{"compound": "fcc Ir", "space_group": "Fm-3m", "system": "Pd on Ir's site next to a vacancy of Ir, in the lowest form on its migration path", "method": "RPBE", "remark": "the same calculation in PBEsol missed its lab check", "relaxation volume [Å³]": -4.6}
{"compound": "VSi2", "space_group": "P6222", "system": "off-center H on Si's site", "method": "r²SCAN", "remark": "another form has nearly the same energy", "relaxation volume V_rel calculated with a supercell of 243 lattice sites [Å³]": -1.3, "nearest defect atom–V distance [Å]": 1.71, "Δr(H), displacement of the defect atom from the site centre [Å]": 0.98, "Bader charge on the H point-defect atom [e]": -0.50}
{"compound": "Al3Sc", "space_group": "Pm-3m", "system": "Cl trapped at a vacancy of Sc, Cl next to 12 Al", "method": "r²SCAN", "remark": "rough, from a coarse k-mesh", "relaxation volume [Å³]": 5.7}
{"compound": "zinc-blende SiGe", "space_group": "F-43m", "system": "interstitial Br, an ordered alloy, in the lowest form on its migration path", "method": "r²SCAN", "remark": "a rival form or path lies close; not checked against measurements", "relaxation volume of the defect with charge +1, electron chemical potential at the VBM [Å³]": 28.8, "relaxation volume (charge state +1, electron reservoir at the CBM) [Å³]": 26.0}
{"compound": "hafnium zirconate", "space_group": "Pc", "system": "scandium substitutional on hafnium (ScHf), chemically ordered alloy, most stable configuration at every charge state", "method": "r²SCAN", "remark": "not checked against measurements", "relaxation volume of the defect with charge -1, electron chemical potential at the VBM [Å³]": 0.9, "relaxation volume (charge state -1, electron reservoir at the CBM) [Å³]": -1.2, "dΔE_f/dε for (001) in-plane biaxial strain (positive in tension), q = -1, ε_F = 0 at the VBM [meV/%]": -2, "first derivative of the defect formation energy with respect to tensile strain, [100] uniaxial stress, q = -1, Fermi level pinned at the top of the valence band [meV/%]": 23}
{"compound": "cuprite red copper oxide", "system": "hydrogen-hydrogen pair (Hᵢ–Hᵢ), lowest formation energy configuration for each q", "method": "r²SCAN", "remark": "not checked against measurements", "relaxation volume of the defect with charge +1, electron chemical potential at the VBM [Å³]": 11.1, "relaxation volume (charge state +1, electron reservoir at the CBM) [Å³]": 14.0}
{"compound": "wurtzite gallium mononitride", "system": "palladium substitutional on gallium (PdGa), lowest formation energy configuration for each q", "method": "HSE06", "remark": "not checked against measurements", "relaxation volume of the defect with charge -1, electron chemical potential at the VBM [Å³]": 6.5, "relaxation volume (charge state -1, electron reservoir at the CBM) [Å³]": 0.4, "dΔE_f/dε for (001) in-plane biaxial strain (positive in tension), q = -1, ε_F = 0 at the VBM [meV/%]": -128, "strain derivative of the defect formation energy for uniaxial stress along [100] (tensile strain positive), charge state -1, E_F at the VBM, minimum over defect orientations [meV/%]": -79, "formation energy change per unit tensile strain under [100] uniaxial stress, highest value over orientations, q = -1, E_F at the valence band maximum [meV/%]": -26}
{"compound": "monoclinic zirconium(IV) oxide", "space_group": "P2₁/c", "system": "ruthenium in an interstitial position (Ruᵢ), most stable configuration on the diffusion path", "method": "PBEsol", "remark": "a rival form or path lies close; not checked against measurements", "relaxation volume of the defect with charge +1, electron chemical potential at the VBM [Å³]": 9.7, "relaxation volume (charge state +1, electron reservoir at the CBM) [Å³]": 10.7}
{"compound": "wurtzite aluminium nitride", "system": "lithium-hydrogen pair (Li_Al–Hᵢ), lowest formation energy configuration for each q", "method": "HSE06", "remark": "not checked against measurements", "V_rel (q = 0) [Å³]": 5.9, "dE_f/dε for biaxial strain in the (001) plane, tension positive, q = 0 [meV/%]": -102, "dE_f/dε for uniaxial stress ∥ [100] (ε > 0 in tension, q = 0, min. over orientations) [meV/%]": -57, "dE_f/dε for uniaxial stress ∥ [100] (ε > 0 in tension, q = 0, max. over orientations) [meV/%]": -26}
{"compound": "columbium", "space_group": "Im3̄m", "system": "substitutional hafnium (HfNb)", "method": "r²SCAN", "relaxation volume V_rel calculated with a supercell of 216 lattice sites [Å³]": 3.8, "nearest defect atom–Nb distance [Å]": 2.93, "Bader charge on the Hf point-defect atom [e]": 0.73}
{"compound": "diamond cubic elemental silicon", "space_group": "Fd3̄m", "system": "carbon-fluorine pair (Cᵢ–Fᵢ), lowest formation energy configuration for each q", "method": "DD-r2SCAN", "relaxation volume of the defect with charge -1, electron chemical potential at the VBM [Å³]": 14.0, "relaxation volume (charge state -1, electron reservoir at the CBM) [Å³]": 16.8, "min. slope of formation energy vs. (001) biaxial tensile strain across orientational variants of the defect, q = -1, E_F = VBM [meV/%]": -199, "biaxial strain coefficient of the defect formation energy ((001) plane, tensile positive), highest value over all orientations, charge state -1, Fermi energy at the valence-band edge [meV/%]": 68, "strain derivative of the defect formation energy for uniaxial stress along [110] (tensile strain positive), charge state -1, E_F at the VBM, minimum over defect orientations [meV/%]": -121, "formation energy change per unit tensile strain under [110] uniaxial stress, highest value over orientations, q = -1, E_F at the valence band maximum [meV/%]": 70}
{"compound": "titanium", "space_group": "P6₃/mmc", "system": "fluorine hopping between interstitial positions, highest saddle point along the three-dimensional migration path, F with 4 Ti in its first coordination shell", "method": "r²SCAN", "remark": "rough, from a coarse k-mesh", "relaxation volume [Å³]": 12.6}
{"compound": "β-trisilicon tetranitride", "system": "silicon-on-nitrogen antisite defect (SiN), lowest formation energy configuration for each q", "method": "r²SCAN", "remark": "not checked against measurements", "relaxation volume of the defect with charge +1, electron chemical potential at the VBM [Å³]": 15.6, "relaxation volume (charge state +1, electron reservoir at the CBM) [Å³]": 17.9, "dΔE_f/dε for (001) in-plane biaxial strain (positive in tension), q = +1, ε_F = 0 at the VBM [meV/%]": -669, "first derivative of the defect formation energy with respect to tensile strain, [100] uniaxial stress, q = +1, Fermi level pinned at the top of the valence band [meV/%]": -193}
{"compound": "fluorite-type CoSi2", "space_group": "Fm-3m", "system": "Sc on Co's site", "method": "RPBE", "remark": "not checked against measurements", "relaxation volume [Å³]": 16.2, "biaxial strain coefficient of the defect formation energy ((001) plane, tensile positive), lowest value over all orientations [meV/%]": -429, "maximum dE_f/dε over defect orientations for biaxial tensile strain in the (001) plane [meV/%]": 20, "dE_f/dε for uniaxial stress ∥ [100] (ε > 0 in tension, min. over orientations) [meV/%]": -132, "strain derivative of the defect formation energy for uniaxial stress along [100] (tensile strain positive), maximum over defect orientations [meV/%]": 144}
{"compound": "MnP-type nickel monosilicide", "space_group": "Pnma", "system": "yttrium substitutional on nickel (YNi)", "method": "RPBE", "remark": "not checked against measurements", "relaxation volume [Å³]": 23.1, "rate of change of formation energy with (001) in-plane biaxial tensile strain [meV/%]": -105, "formation energy change per unit tensile strain under [100] uniaxial stress [meV/%]": -20}
{"compound": "rutile germanium(IV) oxide", "space_group": "P4₂/mnm", "system": "ruthenium substitutional on germanium (RuGe), lowest formation energy configuration for each q", "method": "DD-r2SCAN", "remark": "not checked against measurements", "relaxation volume of the defect with charge -1, electron chemical potential at the VBM [Å³]": 6.2, "relaxation volume (charge state -1, electron reservoir at the CBM) [Å³]": -2.1}
{"compound": "corundum (aluminum(III) oxide)", "system": "silicon-oxygen pair (Si_Al–Oᵢ), lowest formation energy configuration for each q", "method": "HSE06", "remark": "not checked against measurements", "relaxation volume of the defect with charge -1, electron chemical potential at the VBM [Å³]": 7.3, "relaxation volume (charge state -1, electron reservoir at the CBM) [Å³]": -0.9, "dΔE_f/dε for (001) in-plane biaxial strain (positive in tension), q = -1, ε_F = 0 at the VBM [meV/%]": -351, "strain derivative of the defect formation energy for uniaxial stress along [100] (tensile strain positive), charge state -1, E_F at the VBM, minimum over defect orientations [meV/%]": -144, "formation energy change per unit tensile strain under [100] uniaxial stress, highest value over orientations, q = -1, E_F at the valence band maximum [meV/%]": -95}
{"compound": "4H-SiC", "space_group": "P63mc", "system": "Cu on Si's site, in its lowest form at each charge", "method": "r²SCAN", "remark": "not checked against measurements", "V_rel (q = 0) [Å³]": 3.1, "dE_f/dε for biaxial strain in the (001) plane, tension positive, q = 0 [meV/%]": -79, "strain derivative of the defect formation energy under uniaxial tension along [100], charge state 0 [meV/%]": -32}
{"compound": "zinc blende indium monophosphide", "system": "tin in an interstitial position (Snᵢ), most stable configuration on the diffusion path", "method": "r²SCAN", "remark": "a rival form or path lies close; this method missed its lab check", "relaxation volume of the defect with charge +2, electron chemical potential at the VBM [Å³]": 36.1, "relaxation volume (charge state +2, electron reservoir at the CBM) [Å³]": 63.5}
{"compound": "Si2N2O", "space_group": "Cmc21", "system": "Sb on Si's site, in its lowest form at each charge", "method": "r²SCAN", "remark": "not checked against measurements", "V_rel (q = 0) [Å³]": 11.4}
{"compound": "zirconium(IV) silicate", "space_group": "I4₁/amd", "system": "vacancy-hydrogen pair (Va_Zr–Hᵢ), lowest formation energy configuration for each q", "method": "DD-r2SCAN", "remark": "not checked against measurements", "relaxation volume of the defect with charge -1, electron chemical potential at the VBM [Å³]": 3.9, "relaxation volume (charge state -1, electron reservoir at the CBM) [Å³]": -0.4, "dΔE_f/dε for (001) in-plane biaxial strain (positive in tension), q = -1, ε_F = 0 at the VBM [meV/%]": -3, "strain derivative of the defect formation energy for uniaxial stress along [100] (tensile strain positive), charge state -1, E_F at the VBM, minimum over defect orientations [meV/%]": -62, "formation energy change per unit tensile strain under [100] uniaxial stress, highest value over orientations, q = -1, E_F at the valence band maximum [meV/%]": 60}
{"compound": "HfSiO4", "space_group": "I41/amd", "system": "P on Si's site next to a vacancy of O, in its lowest form at each charge", "method": "HSE06", "remark": "not checked against measurements", "relaxation volume of the defect with charge +1, electron chemical potential at the VBM [Å³]": -3.8, "relaxation volume (charge state +1, electron reservoir at the CBM) [Å³]": 0.1, "dΔE_f/dε for (001) in-plane biaxial strain (positive in tension), q = +1, ε_F = 0 at the VBM [meV/%]": 30, "strain derivative of the defect formation energy for uniaxial stress along [100] (tensile strain positive), charge state +1, E_F at the VBM, minimum over defect orientations [meV/%]": 1, "formation energy change per unit tensile strain under [100] uniaxial stress, highest value over orientations, q = +1, E_F at the valence band maximum [meV/%]": 27}
{"compound": "CuAu-I ordered InGaAs₂", "system": "vacant gallium site (VGa), chemically ordered alloy, most stable configuration at every charge state", "method": "r²SCAN", "remark": "not checked against measurements", "relaxation volume of the defect with charge -2, electron chemical potential at the VBM [Å³]": -14.1, "relaxation volume (charge state -2, electron reservoir at the CBM) [Å³]": -44.9, "dΔE_f/dε for (001) in-plane biaxial strain (positive in tension), q = -2, ε_F = 0 at the VBM [meV/%]": 83, "lower limit over orientations of the formation energy vs. tensile strain slope, [100] uniaxial stress in the tetragonal setting, charge -2, Fermi energy at the valence band edge [meV/%]": 31, "maximum strain derivative of the defect formation energy over orientations, uniaxial tension along [100] of the tetragonal cell, charge state -2, Fermi level at the VBM [meV/%]": 51}
{"compound": "germanium", "space_group": "Fd3̄m", "system": "P substituting for Ge at the (111) coherent twin boundary, defect charge 0, associated charge carrier included, high-doping limit", "method": "r2SCAN (VASP)", "ΔV_rel at a site remote from the fault plane [Å³]": 2.4}
{"compound": "PtAl2", "space_group": "Fm-3m", "system": "Pt on Al's site", "method": "r²SCAN", "relaxation volume V_rel calculated with a supercell of 192 lattice sites [Å³]": 0.7, "nearest defect atom–Pt distance [Å]": 2.66, "Bader charge on the Pt point-defect atom [e]": -0.80}
{"compound": "hexagonal lanthanum sesquioxide", "space_group": "P3̄m1", "system": "aluminum-vacancy pair (AlLa–VO), lowest formation energy configuration for each q", "method": "r²SCAN", "remark": "not checked against measurements", "relaxation volume of the defect with charge +2, electron chemical potential at the VBM [Å³]": -2.0, "relaxation volume (charge state +2, electron reservoir at the CBM) [Å³]": -1.4, "dΔE_f/dε for (001) in-plane biaxial strain (positive in tension), q = +2, ε_F = 0 at the VBM [meV/%]": 264, "strain derivative of the defect formation energy for uniaxial stress along [100] (tensile strain positive), charge state +2, E_F at the VBM, minimum over defect orientations [meV/%]": 1, "formation energy change per unit tensile strain under [100] uniaxial stress, highest value over orientations, q = +2, E_F at the valence band maximum [meV/%]": 79}
{"compound": "gold", "space_group": "Fm3̄m", "system": "substitutional O (O_Au) in the off-centre configuration", "method": "r²SCAN", "relaxation volume V_rel calculated with a supercell of 216 lattice sites [Å³]": -0.3, "nearest defect atom–Au distance [Å]": 2.16, "Δr(O), displacement of the defect atom from the site centre [Å]": 1.31, "Bader charge on the O point-defect atom [e]": -0.83}
{"compound": "anatase (titanium(IV) oxide)", "system": "boron in an interstitial position (Bᵢ), most stable configuration on the diffusion path", "method": "r²SCAN", "remark": "not checked against measurements", "relaxation volume of the defect with charge +3, electron chemical potential at the VBM [Å³]": 9.1, "relaxation volume (charge state +3, electron reservoir at the CBM) [Å³]": 7.5}
{"compound": "ruthenium monosilicide", "space_group": "Pm3̄m", "system": "ruthenium-on-silicon antisite defect (RuSi)", "method": "r²SCAN", "relaxation volume V_rel calculated with a supercell of 216 lattice sites [Å³]": 3.3, "nearest defect atom–Ru distance [Å]": 2.59, "Bader charge on the Ru point-defect atom [e]": -0.05}
{"compound": "bixbyite diindium trioxide", "space_group": "Ia3̄", "system": "yttrium-vacancy pair (YIn–VIn), most stable configuration on the diffusion path", "method": "HSE06", "remark": "a rival form or path lies close; not checked against measurements", "relaxation volume of the defect with charge -3, electron chemical potential at the VBM [Å³]": 14.4, "relaxation volume (charge state -3, electron reservoir at the CBM) [Å³]": -3.4}
{"compound": "baddeleyite-type hafnium(IV) oxide", "system": "carbon in an interstitial position (Cᵢ), most stable configuration on the diffusion path", "method": "HSE06", "remark": "a rival form or path lies close; not checked against measurements", "relaxation volume of the defect with charge +4, electron chemical potential at the VBM [Å³]": 15.2, "relaxation volume (charge state +4, electron reservoir at the CBM) [Å³]": 15.5}
{"compound": "body-centered cubic molybdenum", "system": "indium–vacancy pair (InMo–VMo), most stable configuration on the diffusion path", "method": "RPBE", "remark": "the same calculation in PBEsol missed its lab check", "relaxation volume [Å³]": -1.5}